DFT results

Q: What does LDA give for a sheet of Hf2ZrSe4Te2 [C2/m] (1 layer)?
A: The work function Φ is 5.20 eV.

Task: estimate the rVV10 result for SnBiSbTe4 [R3m].
Answer: atomic volume 34.8 A^3/atom

Q: What does GGA-PBEsol give for a sheet of HfTaSe2Te2 [Pm, No. 6] (1 ML)?
A: The density of states within about 0.2 eV of the Fermi energy is 0.482 states/eV per atom.

Q: What does GGA-PBE give for Ga_Si (site 5 of 13) in GeSi13 [R3m, No. 160] (2.56% Ga doping)?
A: The computed HOMO-LUMO gap is 0.000 eV.

Q: What does GGA-PBEsol give for a neutral Na interstitial in CsNaH2O2 [Pm] (48-atom cell, from the pure elements) (remark: doubtful: it includes the strain energy of another functional's geometry)?
A: The defect formation enthalpy ΔH_f is 0.25 eV.

Task: estimate the GGA-PBEsol result for Li4NCl [R-3m, No. 166].
Answer: formation energy from the elements -0.93 eV/atom

Task: estimate the PET-OMAD-S (machine-learned potential) result for Pb2SSe [P4/mmm, No. 123].
Answer: atomic volume 27.1 A^3/atom

Task: estimate the GGA-PBEsol result for HfZrGe2O8 [C2, No. 5] (remark: doubtful: it relaxed to a cell whose proportions differ from the given one's by over 8%).
Answer: computed largest gap near E_F 4.059 eV and computed HOMO-LUMO gap 4.059 eV

Q: What does r2SCAN+D3(BJ)-ATM+SOC give for Zn substituting for Si (next to 1 Nb, 5 Pt and 2 Si) in NbPt2Si3 [Pmc21] (1 in 12) (remark: doubtful: it includes the strain energy of another functional's geometry)?
A: The substitution energy is 1.10 eV.

Task: estimate the vdW-DF2 result for Mo2Fe [Fmmm, No. 69] (remark: doubtful: it includes the strain energy of another functional's geometry).
Answer: formation energy from the elements 0.12 eV/atom

Task: estimate the GGA-PBEsol result for a (10-10) film of Ru (about 12 Å thick, with Fe for the outermost Ru).
Answer: density of states within about 0.2 eV of the Fermi energy 1.119 states/eV per atom, spin polarization around the Fermi energy -14.52 % and largest on-site spin moment 2.500 μ_B

Q: What does GGA-PBEsol give for a (10-11) slab of Ca2N [R-3m, No. 166] (film thickness 9.1 Å)?
A: The density of states within about 0.2 eV of the Fermi energy is 0.376 states/eV per atom.

Q: What does r²SCAN give for a (001) slab of Ta2TiC3 [Immm, No. 71] (film thickness 4.7 Å)?
A: The γ_surf is 4.08 J/m².

Q: What does HSE06@PBE give for a (10-11) film of NaNbO3 (about 9 Å thick)?
A: The computed band gap is 5.74 eV.

Task: estimate the GGA-PBE result for the (010) surface of RbRu2Ge2 [Fddd] (8.0 Å film).
Answer: density of states within about 0.2 eV of the Fermi energy 0.691 states/eV per atom

Task: estimate the PET-MAD-S 1.6 (machine-learned potential) result for Ta5NbN6 [P-62m, No. 189].
Answer: atomic volume 11.4 A^3/atom